First-principles data

## α-cristobalite SiO2(101) with 4.9 single silanols per nm², band of the O-H stretch of hydrogen-bonded OH bonded to Si (the lower in wavenumber of 2 such; one mode per cell) at the reacting site before the step Ta-O-H* + HfCl4 → Ta-O-HfCl3* + HCl (earlier: TaCl5 binds at O-H and loses Cl as HCl, then H2O replaces the grafted group's Cl with OH, releasing HCl (four times)), 1.6 nm² cell
r²SCAN+rVV10 results
remark: such values missed their lab check in r2SCAN+rVV10
harmonic vibrational frequency: 3094 cm⁻¹
harmonic vibrational frequency upon H-to-D isotopic substitution: 2263 cm⁻¹